First-principles data

Hf₂Ta₃ intermetallic, (001)-oriented film, about 9 Å thick ({433} on the underlying cubic axes), with Sc for the outermost Hf | DFT-HSE06 | electronic DOS in a window of about ±0.2 eV centered on the Fermi energy 0.795 states/eV per atom
MnCuIn₂ intermetallic (P4/mmm) | DFT-r2SCAN | electronic DOS in a window of about ±0.4 eV centered on the Fermi energy 0.409 states/eV per atom | spin polarisation of the electronic states near the Fermi level -21.80 % | polycrystalline shear modulus in the Voigt-Reuss-Hill approximation 26.22 GPa | Young's modulus (Voigt–Reuss–Hill average) 69.93 GPa | elastic modulus C11 117.7 GPa | elastic modulus C12 42.37 GPa
RuCo₂Al intermetallic (Fm-3m), (1 1 0) surface, 6.1 Å film | DFT-HSE06 | computed band gap Eg 0.0 eV
FeCoNi2 (P-3m1) | r²SCAN+rVV10 (remark: doubtful: it includes the strain energy of another functional's geometry) | ΔEf 0.0 eV atom⁻¹
D022 NbPd3 (I4/mmm), Au substituting for Pd (site 1 of 2), 1 in 27 | DFT-PBEsol | ΔE_sub 0.3 eV
Co₆AgIrAl₈ intermetallic (Pm-3m) | DFT-r2SCAN (remark: doubtful) | largest local spin magnetic moment μ_spin 0.725 Bohr magnetons
hafnium titanium niobium nitride Hf₂TiNbN₄ (I-4m2) | MACE-MPA-0 (machine-learned potential) | ΔEf -1.6 eV atom⁻¹
Sc₄IrPd₃ intermetallic (P4/mmm), neutral Ir on the Sc site (next to 4 Ir, 4 Pd and 6 Sc), 32-atom cell, from the pure elements | r²SCAN+SOC (remark: doubtful: it includes the strain energy of another functional's geometry) | energy of formation 2.4 eV
Ag₄Cu₅ intermetallic (P3m1) | vdW-DF-cx | electronic DOS in a window of about ±0.4 eV centered on the Fermi energy 0.285 states/eV per atom
Co₃Zn intermetallic (P4/mmm), (1 1 0) surface, 7.1 Å film | DFT (LDA) | net spin moment 1.1 μB per atom
yttrium platinum arsenide Y₂PtAs₂ (P6₃mc), (11-20) surface, 8.5 Å film | DFT-r2SCAN (remark: doubtful) | surface energy γ 1.3 J m⁻²
hafnium zirconium copper silicide HfZrCuSi₄ (Cmcm) | MACE-MPA-0 (machine-learned potential) (remark: without LO-TO splitting) | highest-frequency Γ mode without LO–TO splitting 403 cm⁻¹
Be3CdZn3S7 (R3m), neutral Zn vacancy (site 2 of 3), 42-atom cell | r²SCAN+D4 (remark: doubtful: the moment doesn't fit the electron count, so bands are partly filled on this k-mesh) | total spin moment per cell 0.859 Bohr magnetons | largest local spin magnetic moment μ_spin 0.313 Bohr magnetons
Ta₂AgAl₃ intermetallic (P6₃/mmc), (10-10) surface, 9.0 Å film | EAM (force field) | surface energy γ 1.3 J m⁻²
zirconium tin sulfide ZrSnS₄, neutral Sn on the Zr site in a sheet, 36-atom cell | r²SCAN+D3(BJ)-ATM | valence band maximum below the vacuum level 7.0 eV
NbRu₃ intermetallic, (0001)-oriented film, about 9 Å thick | mTASK | electronic DOS in a window of about ±0.2 eV centered on the Fermi energy 0.823 states/eV per atom